Computed values

crystal & case & theory & result \\
\hline
the gas-phase addition MoO2I2 + NH3 → Mo(NH2O)(OH)I2 & - & ωB97M-V//ωB97X-D3(BJ) & Eckart tunneling enhancement factor at 100 °C for the highest TS of the reaction on the triplet surface 1.1; Eckart tunneling enhancement factor at 200 °C for the highest TS of the reaction on the triplet surface 1.1; Eckart tunneling enhancement factor at 300 °C for the highest TS of the reaction on the triplet surface 1; Eckart tunneling enhancement factor at 400 °C for the highest TS of the reaction on the triplet surface 1 \\
gas-phase reaction HfCp2Cl2 + SiH(NH2)3 → HfHCpCl2 + Si(NH2)3(cyclo[CHCHCHCHCH]) & second reactant: a molecular model of a hydride on nitride; surface modeled: silicon nitride & ωB97M-V//ωB97X-D3(BJ) & Eckart transmission coefficient for the highest-energy transition state at 100 °C 1; Eckart transmission coefficient for the highest-energy transition state at 200 °C 1; Eckart transmission coefficient for the highest-energy transition state at 300 °C 1; Eckart transmission coefficient for the highest-energy transition state at 400 °C 1 \\